HgSiAsH (P3m1) was studied in rev-vdW-DF2, where its ΔEf equals 0.03 eV per atom.
ordered Ga0.5Al0.5Sb (Pmm2) was studied in PBEsol, where its ΔEf equals -0.12 eV per atom.
the Ca-Pd-Cu compound Ca2PdCu (Fm-3m) was studied in OFR2, where its ΔEf equals -0.31 eV per atom.
Within RPA@r2SCAN, cesium indium phosphide (Cs2InP) (Amm2) is found to have a ΔEf of -0.36 eV per atom.
Within SevenNet-0 (machine-learned potential), CuGeSbTe (R3m) is found to have a ΔEf of -0.03 eV per atom.
Within r²SCAN, Ta2V2CN3 (Pmm2) is found to have a ΔEf of -0.89 eV per atom.
Mg2Si2PAs3 (C2) was studied in AM05 (remark: doubtful: it includes the strain energy of another functional's geometry), where its ΔEf equals -0.31 eV per atom.
Within PET-OMat-S (machine-learned potential), the Sr-Y-Zn-Ga compound SrYZn2Ga2 (P-3m1) is found to have a ΔEf of -0.51 eV per atom.
BePbGe2P4 (I-4) was studied in MS0, where its ΔEf equals 0.08 eV per atom.
Within AM05, Zn7S2Se3Te2 (R3m) (remark: doubtful: it includes the strain energy of another functional's geometry) is found to have a ΔEf of -0.58 eV per atom.
Within LDA+SOC, WMoCSi (Pmm2) (remark: doubtful: it includes the strain energy of another functional's geometry) is found to have a ΔEf of 0.01 eV per atom.
Within revTPSS, barium calcium hydride (Ba2CaH6) (P-3m1) is found to have a ΔEf of -0.60 eV per atom.
RbIrSe2 (P-3m1) was studied in PET-OMat-S (machine-learned potential), where its ΔEf equals -0.59 eV per atom.
HfSi3C4 (Amm2) was studied in r²SCAN, where its ΔEf equals -0.17 eV per atom.
magnesium indium gallium oxide (MgInGa4O8) (F-43m) was studied in PBEsol, where its ΔEf equals -1.91 eV per atom.
Within MACE-MPA-0 (machine-learned potential), Ge3N2O3 (Cmcm) is found to have a ΔEf of -0.93 eV per atom.